TiIr6Zn5 (No. 71) by DFT (r2SCAN) -> calculated VBM–CBM gap 0.0 eV
Rb5AgP2 (No. 194) by r²SCAN+rVV10 -> calculated VBM–CBM gap 0.5 eV
Rb2NaGaI4 (No. 10) by r²SCAN+rVV10 -> calculated VBM–CBM gap 3.3 eV
CaLa4Zn5 (No. 123) by DFT (r2SCAN) -> calculated VBM–CBM gap 0.0 eV